Computed values

With BLYP+D3(BJ), we obtain for Mg2SnSe4 (I-42m) a heat of formation of -0.92 eV per atom.

With HSE12s, we obtain for La2CoSn (Pnma) an electronic density of states near the Fermi level (within about 0.4 eV) of 0.588 states/eV per atom, a spin polarization around the Fermi energy of -14.58 % and a largest local spin magnetic moment μ_spin of 1.879 μB.

With HSEsol, we obtain for Au2GaAl2 (Cmc21) (remark: doubtful) an electronic density of states near the Fermi level (within about 0.2 eV) of 0.243 states/eV per atom.

With r2SCAN, we obtain for Pb4SnSe3Te2 (R3m) (-1.5% (11-20) biaxial strain) a strain energy of 4.228 meV/atom and a ⟨σ_∥⟩ (tension positive) of -1.461 GPa.